With r2SCAN on HSE06 geometries, we obtain for the V_Hf–V_O pair in monoclinic hafnium dioxide (charge -3, spin 1/2, on the O site with 3 Hf at a mean 2.08 Å, about C1 symmetry, nucleus: O with 4 Hf at 2.12 to 2.26 Å, 4.88 Å from the atom with the most spin) (remark: in a test radical the isotropic part was over 25% off the all-electron value) an isotropic ¹⁷O hyperfine coupling a of -8.89 MHz and an axial ¹⁷O hyperfine coupling b (A∥ = a + 2b) of -1.25 MHz.
With r2SCAN on HSE06 geometries, we obtain for the B_Si–Ga_Si pair in low quartz (silicon dioxide) (charge -1, spin 1/2, about C1 symmetry, nucleus: O with 1 B at 1.44 Å and 1 Si at 1.60 Å, 2.31 Å from the atom with the most spin) (remark: in a test radical the isotropic part was over 25% off the all-electron value) an isotropic ¹⁷O hyperfine coupling a of -7.00 MHz and an axial ¹⁷O hyperfine coupling b (A∥ = a + 2b) of -14.8 MHz.
With PBEsol on HSE06 geometries, we obtain for the V_Al–V_O pair in theta-aluminium oxide (charge +2, spin 3/2, on the Al site with 4 O at a mean 1.77 Å and the O site with 3 Al at a mean 1.83 Å, about Cs symmetry, nucleus: O with 2 Al at 1.90 to 1.91 Å, with the most spin) (remark: the ground state is unsure) an isotropic ¹⁷O hyperfine coupling a of -10.6 MHz, an axial ¹⁷O hyperfine coupling b (A∥ = a + 2b) of -35.3 MHz, a quadrupole coupling eQVzz/h of ¹⁷O of -12.0 MHz and a net spin on the atom (in its Voronoi cell) of 0.798 electrons.